{"formula": "Cu2MgSiTe4", "sg": "I-42m", "case": "(103) surface", "xc": "GGA-PBEsol", "surface energy γ [J m⁻²]": 0.4}
{"formula": "BaMg2S3", "sg": "Immm", "case": "(103) surface", "xc": "r2SCAN+rVV10", "surface energy γ [J m⁻²]": 0.8}
{"formula": "B2 Fe3 Ni3(102) slab", "sg": "P21", "xc": "r²SCAN", "surface energy γ [J m⁻²]": 2.5}
{"formula": "Al1 As1 Te1(001) slab", "sg": "Pnma", "xc": "r2SCAN+rVV10", "surface energy γ [J m⁻²]": 0.1}
{"formula": "titanium(III) oxyfluoride(011) slab", "sg": "P21/c", "xc": "r²SCAN", "surface energy γ [J m⁻²]": 0.9}
{"formula": "Bi4 Cu3 Na1 O32 W8(100) slab", "sg": "P-1", "xc": "r²SCAN", "remark": "perhaps lowered by a distortion", "surface energy γ [J m⁻²]": 0.5}
{"formula": "CaTa2Ir2", "sg": "I4/mmm", "case": "(001) surface", "xc": "r²SCAN", "surface energy γ [J m⁻²]": 1.5}
{"formula": "S1 Se2 Zn3(010) slab", "sg": "Cmc21", "xc": "r2SCAN+rVV10", "surface energy γ [J m⁻²]": 0.6}
{"formula": "Al3 Zn1(100) slab", "sg": "Pm-3m", "xc": "r²SCAN", "surface energy γ [J m⁻²]": 1.0}
{"formula": "Ga1 S2 Sc6 Te3(10-1) slab", "sg": "C2/m", "xc": "r2SCAN+rVV10", "surface energy γ [J m⁻²]": 0.7}
{"formula": "As1 Ge3 K1 P2(001) slab", "sg": "Pnma", "xc": "r2SCAN+rVV10", "surface energy γ [J m⁻²]": 0.4}
{"formula": "Ag1 Cu1 Hg1 Se4 Sn1(213) slab", "sg": "I-4", "xc": "r²SCAN", "surface energy γ [J m⁻²]": 0.4}
{"formula": "Co3 Ru4(10-17) slab", "sg": "R-3m", "xc": "r²SCAN", "surface energy γ [J m⁻²]": 2.6}
{"formula": "Ga8 Mg16 N32 P7 Sb1(010) slab", "sg": "Cm", "xc": "r²SCAN", "surface energy γ [J m⁻²]": 1.9}
{"formula": "Cu1 La1 Pd2(114) slab", "sg": "I4/mmm", "case": "another cut", "xc": "r²SCAN", "surface energy γ [J m⁻²]": 1.0}
{"formula": "ScMn6Sn6", "sg": "P6/mmm", "case": "(10-11) surface", "xc": "RPBE", "surface energy γ [J m⁻²]": 0.9}
{"formula": "hafnium tritelluride(001) slab", "sg": "P21/m", "xc": "vdW-DF-cx", "surface energy γ [J m⁻²]": 0.2}
{"formula": "ordered ZnGe0.5Si0.5N2(10-1) slab", "sg": "P21", "xc": "r²SCAN", "remark": "may be polar", "surface energy γ [J m⁻²]": 2.1}
{"formula": "Al7 B16 Bi8 Cr1 O48(100) slab", "sg": "P1", "xc": "r²SCAN", "surface energy γ [J m⁻²]": 1.0}
{"formula": "K2 Pt2 Sn1(11-1) slab", "sg": "C2/c", "xc": "r2SCAN+rVV10", "surface energy γ [J m⁻²]": 0.6}
{"formula": "Ga1 Lu15 O16 Se8(40-3) slab", "sg": "Cm", "xc": "r²SCAN", "surface energy γ [J m⁻²]": 0.7}
{"formula": "inverse spinel magnesium gallate(001) slab", "sg": "P4122", "xc": "r²SCAN", "surface energy γ [J m⁻²]": 1.4}
{"formula": "Mo3 Si1 Ta2(10-11) slab", "sg": "P63/mmc", "xc": "r2SCAN+rVV10", "surface energy γ [J m⁻²]": 3.1}
{"formula": "In4 O8 Ti1(111) slab", "sg": "C2/m", "xc": "r²SCAN", "surface energy γ [J m⁻²]": 1.1}